1. Fe$_{2}$VP$_{3}$O$_{12}$ (C2/c): r2SCAN+U normalized volume derivative of the magnetic moment, (V/M)(dM/dV) 0.11, K 156 GPa
2. Ru$_{2}$NbSc (P4/mmm): r2SCAN plasma energy 4.84 eV, r.m.s. Fermi speed 7.57 ×10⁵ m/s, λ × ρ$_{0}$ 16.3 ×10⁻¹⁶ Ω m², plasma frequency along the direction where it is lowest 4.68 eV, maximum plasma energy ħω_p 5.14 eV, ρ$_{0λ}$ along the best axis 14.6 ×10⁻¹⁶ Ω m²